We ran HISS on B2 VRu (Pm-3m) (at 8 GPa) and found that its electronic density of states near the Fermi level (within about 0.2 eV) is 1.090 states/eV per atom and its Fermi velocity averaged over the Fermi surface is 4.419 10⁵ m/s.
When NbAlCN (P-6m2, no. 187) is calculated with rVV10, the electronic density of states near the Fermi level (within about 0.2 eV) is 0.439 states/eV per atom.
We ran r2SCAN+SOC on Zn2MgBa (R3m, no. 160) (under uniaxial strain of +1% in the [0001] direction) and found that its electronic density of states near the Fermi level (within about 0.2 eV) is 0.700 states/eV per atom, its Fermi velocity averaged over the Fermi surface is 4.164 10⁵ m/s, its strain energy per atom is 0.437 meV/atom and its axial stress under uniaxial loading (tensile positive) is 0.463 GPa.
When Ag5Al4 (P-1) (-0.75% uniaxial strain along [001]) is calculated with AM05, the electronic density of states near the Fermi level (within about 0.2 eV) is 0.206 states/eV per atom.
When Ge2SiC2 (Ima2, no. 46) is calculated with GGA-PBEsol, the electronic density of states near the Fermi level (within about 0.2 eV) is 0.340 states/eV per atom.
We ran HSE on α-Ta2C ((10-10) plane strained biaxially by -3%) and found that its electronic density of states near the Fermi level (within about 0.2 eV) is 0.165 states/eV per atom.
When ZnPbTi4N2 (P-6m2) (-0.8% biaxial strain in the (0001) plane) is calculated with r²SCAN, the electronic density of states near the Fermi level (within about 0.2 eV) is 0.550 states/eV per atom, the strain energy per atom is 1.022 meV/atom and the direction-averaged in-plane stress σip (positive for tension) is -1.750 GPa.
When Nb3Zr3VBi2 (P-62m) is calculated with HSE12, the electronic density of states near the Fermi level (within about 0.2 eV) is 0.576 states/eV per atom.
When TaU2 (P6/mmm, no. 191) is calculated with r²SCAN, the electronic density of states near the Fermi level (within about 0.2 eV) is 1.370 states/eV per atom and the Fermi velocity averaged over the Fermi surface is 2.250 10⁵ m/s.
We ran HSE12s on Gd2BiO2 (I4/mmm) and found that its electronic density of states near the Fermi level (within about 0.2 eV) is 0.108 states/eV per atom, its spin polarization near EF is -1.75 % and its maximum site-projected spin moment is 6.956 Bohr magnetons.
When Ti2S3 (R-3) (+3% uniaxial strain along [11-20]) is calculated with HSE, the electronic density of states near the Fermi level (within about 0.2 eV) is 0.374 states/eV per atom, the strain energy per atom is 6.964 meV/atom and the axial stress under uniaxial loading (tensile positive) is 4.062 GPa.
When Sn2PtCo2Pd (P3m1, no. 156) (in the unit cell of PdCo2PtGe2) is calculated with r2SCAN+rVV10, the electronic density of states near the Fermi level (within about 0.2 eV) is 0.605 states/eV per atom.
We ran MS2 on Nb2ZrSi2C5 (P3m1, no. 156) and found that its electronic density of states near the Fermi level (within about 0.2 eV) is 0.343 states/eV per atom.
When AuPt3Hf4 (Pm, no. 6) is calculated with DFT-LDA, the electronic density of states near the Fermi level (within about 0.2 eV) is 0.517 states/eV per atom.
When FeTiO3 (R-3m, no. 166) (in the unit cell of TiRuO3) is calculated with GGA-PBEsol (remark: doubtful), the electronic density of states near the Fermi level (within about 0.2 eV) is 0.884 states/eV per atom, the spin polarization near EF is -79.39 % and the maximum site-projected spin moment is 2.282 Bohr magnetons. In the lab, unstrained FeTiO3 (R-3) shows an ordered moment of 4 μB (for Fe, approximate, neutron diffraction).
We ran mTASK on Ir2FeMo (P4/mmm, no. 123) and found that its electronic density of states near the Fermi level (within about 0.2 eV) is 0.569 states/eV per atom and its Fermi velocity averaged over the Fermi surface is 4.657 10⁵ m/s.
When Si4CGe3 (P3m1) is calculated with r²SCAN, the electronic density of states near the Fermi level (within about 0.2 eV) is 0.103 states/eV per atom, the Voigt–Reuss–Hill shear modulus is 58.48 GPa, the E_Hill is 145.3 GPa, the elastic constant C11 is 160.3 GPa, the elastic constant C12 is 66.98 GPa and the elastic constant C13 is 36.14 GPa.
We ran r²SCAN on Tl2Cr5Ti (P-4m2, no. 115) (remark: doubtful) and found that its electronic density of states near the Fermi level (within about 0.2 eV) is 0.670 states/eV per atom.
When SnV2 (I4/mmm, no. 139) ((001) plane strained biaxially by +3%) is calculated with BLYP, the electronic density of states near the Fermi level (within about 0.2 eV) is 0.628 states/eV per atom and the Fermi velocity averaged over the Fermi surface is 3.040 10⁵ m/s.
When CrCu2GeSe4 (I-42m, no. 121) ((001) plane strained biaxially by +3%) is calculated with GGA-PBEsol, the electronic density of states near the Fermi level (within about 0.2 eV) is 0.373 states/eV per atom, the spin polarization near EF is 82.58 %, the maximum site-projected spin moment is 3.280 Bohr magnetons, the strain energy per atom is 5.587 meV/atom and the direction-averaged in-plane stress σip (positive for tension) is 1.574 GPa.
When Mo3Si2 (P4/mbm) is calculated with GGA-PBEsol, the electronic density of states near the Fermi level (within about 0.2 eV) is 0.633 states/eV per atom, the Voigt–Reuss–Hill shear modulus is 96.69 GPa, the E_Hill is 256.2 GPa, the elastic constant C11 is 333.9 GPa, the elastic constant C12 is 220.7 GPa and the elastic constant C13 is 192.0 GPa.
When Ni5Pt3 (I-4m2, no. 119) is calculated with DFT-LDA, the electronic density of states near the Fermi level (within about 0.2 eV) is 1.741 states/eV per atom, the spin polarization near EF is -47.04 % and the maximum site-projected spin moment is 0.678 Bohr magnetons.
When Y3Pd2In3 (P-62m) (-2.4% biaxial strain in the (0001) plane, other dimensions held) is calculated with r²SCAN, the electronic density of states near the Fermi level (within about 0.2 eV) is 0.573 states/eV per atom, the strain energy per atom is 17.09 meV/atom and the direction-averaged in-plane stress σip (positive for tension) is -5.089 GPa.
We ran GGA-PBEsol on NbCs2I6 (Fm-3m, no. 225) ((110) plane strained biaxially by +1.2%) (remark: doubtful: a missing or small moment may come from starting with too little spin, or none) and found that its electronic density of states near the Fermi level (within about 0.2 eV) is 0.997 states/eV per atom.